Simulation summary

- acidic Si-O hydrolysis of Si(OH)3-OGa(OH)2(H2O) (Ga silicate cluster) with H3O⁺(aq), with 3 extra explicit water molecules and 1 M etchant, via an associative route: ωB97M-V/C-PCM//B3LYP-D4 (remark: this method missed its lab check; the change with temperature is unreliable; the metal has fewer neighbors than in many solids, so may react far more easily than its film; the metal may hold too few waters; forms with a further bridge, which can be much lower, were left out) log10 k (Eyring, per bond, k in s⁻¹, 80 °C, 1 M etchant) 3.5, log10 k (Eyring, per bond, k in s⁻¹, 160 °C, 1 M etchant) 3.0
- Si–O bond-breaking reaction in the etching of SiGe oxide by aqueous HF with H3O⁺, modeled by the Si(OH)3-OGe(OH)3 cluster, associative reaction path, 1 M etchant as a preformed complex, 3 added explicit waters: LC-ωPBE-D3(BJ)/SMD//B3LYP-D4 (remark: this method missed its lab check; the change with temperature is unreliable) log10 of the Eyring rate constant per bond (s⁻¹) at 80 °C and 1 M preassociated etchant 1.9
- aqueous-phase reaction of HF, aided by H3O⁺, with the silicon nitride model compound SiF3-NH2 to break the Si–N bond, associative reaction path, 1 M etchant as a preformed complex, 3 added explicit waters: DLPNO-CCSD(T)/CBS//B3LYP-D4 plus ωB97M-V/SMD solvation (remark: this method missed its lab check; the change with temperature is unreliable; ωB97M-V's Si-N barriers are far below those from measured etch rates) log10 of the Eyring rate constant per bond (s⁻¹) at 80 °C and 1 M preassociated etchant 2.2
- aqueous etch step in which H2O, aided by ethylenediamine (en), breaks the Si-O bond of the SiO2 model cluster Si(OSiH3)2F-OSiH3, with 3 extra explicit water molecules and 1 M etchant, via an associative route: LC-ωPBE-D3(BJ)/SMD//B3LYP-D4 (remark: this method missed its lab check; the change with temperature is unreliable) log10 k (Eyring, per bond, k in s⁻¹, 80 °C, 1 M etchant) 5.0
- Y-O bond breaking by acid hydrolysis (H3O⁺, aqueous) in the Y(OH)2(H2O)-OY(OH)2(H2O) cluster model of Y2O3, 3 additional explicit water molecules, 1 M etchant, hydrolysis: LC-ωPBE-D3(BJ)/SMD//B3LYP-D4 (remark: this method missed its lab check; the change with temperature is unreliable; the metal has fewer neighbors than in many solids, so may react far more easily than its film; the metal may hold too few waters; ωB97M-V's barriers on metals are below measured ones; forms with a further bridge, which can be much lower, were left out) log10 k (Eyring, per bond, k in s⁻¹, 80 °C, 1 M etchant) 4.7, log10 k (Eyring, per bond, k in s⁻¹, 160 °C, 1 M etchant) 5.9
- the aqueous cleavage of the Si-Si bond of Si(OH)-Si under the dimer of a nine-atom cage cut from Si(100) and capped with H (a cluster model of silicon) by HF2⁻, 3 further explicit waters, etchant at 1 mol/L, associative path: r2SCAN-D4/SMD//B3LYP-D4 (remark: this method missed its lab check; the change with temperature is unreliable) log10 k (Eyring, per bond, k in s⁻¹, 80 °C, 1 M etchant) 2.9
- aqueous reaction in which HF breaks the Ge-Ge bond of the Ge model cluster GeHF2-GeH3, with 3 extra explicit water molecules and 1 M etchant, via an associative route: r2SCAN-D4/SMD//B3LYP-D4 (remark: this method missed its lab check; the change with temperature is unreliable; the vibrations don't confirm a saddle; ωB97M-V's barriers for Ge and SiGe are far above those from measured etch rates) log10 k (Eyring, per bond, k in s⁻¹, 80 °C, 1 M etchant) -10.8
- aqueous cleavage of the Si-O bond of Si(CH=CH2)(OH)2-OSiH3 (a cluster model of a low-k film or a silane's monolayer) by HF, with 3 extra explicit water molecules and 1 M etchant, via an associative route: LC-ωPBE-D3(BJ)/SMD//B3LYP-D4 (remark: this method missed its lab check; the change with temperature is unreliable) log10 k (Eyring, per bond, k in s⁻¹, 80 °C, 1 M etchant) 3.2
- scission of the Si-N bond of Si(NH2)3-NH2 (a Si3N4 model cluster) by HF2⁻ in aqueous solution, with 3 extra explicit water molecules and 1 M etchant, via an associative route: LC-ωPBE-D3(BJ)/SMD//B3LYP-D4 (remark: this method missed its lab check; the change with temperature is unreliable; ωB97M-V's Si-N barriers are far below those from measured etch rates) log10 k (Eyring, per bond, k in s⁻¹, 80 °C, 1 M etchant) 6.4
- neutral aqueous hydrolysis of Ge(OH)2F–SiH3 (a cluster mimicking SiGe) at the Ge–Si bond, +3 explicit H2O, pure H2O, associative: ωB97M-V/C-PCM//B3LYP-D4 (remark: this method missed its lab check; the change with temperature is unreliable; ωB97M-V's barriers for Ge and SiGe are far above those from measured etch rates) log10 of the Eyring rate constant per bond (s⁻¹) in pure water at 80 °C -18.2, log10 of the Eyring rate constant per bond (s⁻¹) in pure water at 160 °C -14.1
- Si-H scission by F⁻ (aq., SiH(SiH3)2-H cluster for Si), 1 further explicit water, etchant at 1 mol/L, associative path: LC-ωPBE-D3(BJ)/SMD//B3LYP-D4 (remark: this method missed its lab check; the change with temperature is unreliable; with so few waters the separated reactants lie too high, so the etchant seems too reactive) log10 k (Eyring, per bond, k in s⁻¹, 80 °C, 1 M etchant) -0.3
- hydrolytic cleavage of the silicon–carbon bond in Si(OH)3-CH2SiH3 (a molecular model for SiC or SiCO) by liquid water, direct pathway with no adduct intermediate, in pure water, 2 extra water molecules treated explicitly: DLPNO-CCSD(T)/CBS//B3LYP-D4 plus ωB97M-V/SMD solvation (remark: this method missed its lab check; the change with temperature is unreliable) log10 of the Eyring rate constant per bond (s⁻¹) in pure water at 80 °C -18.6, log10 of the Eyring rate constant per bond (s⁻¹) in pure water at 160 °C -14.5
- aqueous cleavage of the Si-N bond of Si(OSi(OH)3)(OH)2-NHSiH3 (a cluster model of nitride with silica on it) by water, +3 explicit H2O, pure H2O, associative: PBE0-D3(BJ)/SMD//B3LYP-D4 (remark: this method missed its lab check; the change with temperature is unreliable; ωB97M-V's Si-N barriers are far below those from measured etch rates) log10 of the Eyring rate constant per bond (s⁻¹) in pure water at 80 °C 0.6, log10 of the Eyring rate constant per bond (s⁻¹) in pure water at 160 °C 1.0
- Si(OH)3-N(SiH3)2 + H3O⁺ acid hydrolysis reaction in water (Si–N cleavage, silicon nitride cluster model), with 3 extra explicit water molecules and 1 M etchant, via an associative route: PBE0-D3(BJ)/SMD//B3LYP-D4 (remark: this method missed its lab check; the change with temperature is unreliable; ωB97M-V's Si-N barriers are far below those from measured etch rates) log10 k (Eyring, per bond, k in s⁻¹, 80 °C, 1 M etchant) 0.2, log10 k (Eyring, per bond, k in s⁻¹, 160 °C, 1 M etchant) 0.6
- Ge–Si bond cleavage in Ge(OH)2F-SiH3 (a cluster model of SiGe) by HF2⁻ in aqueous solution, with 3 extra explicit water molecules and 1 M etchant, via an associative route: r2SCAN-D4/SMD//B3LYP-D4 (remark: this method missed its lab check; the change with temperature is unreliable; B3LYP-D4 and ωB97M-V disagree, so the saddle may be misplaced; ωB97M-V's barriers for Ge and SiGe are far above those from measured etch rates) log10 k (Eyring, per bond, k in s⁻¹, 80 °C, 1 M etchant) -9.8
- the aqueous cleavage of the Ge-O bond of GeCl3-OGeH3 (a cluster model of GeO2) by HCl, 3 further explicit waters, etchant at 1 mol/L, its parts already together, associative path: r2SCAN-D4/SMD//B3LYP-D4 (remark: this method missed its lab check; the change with temperature is unreliable) log10 of the Eyring rate constant per bond (s⁻¹) at 80 °C and 1 M preassociated etchant 2.2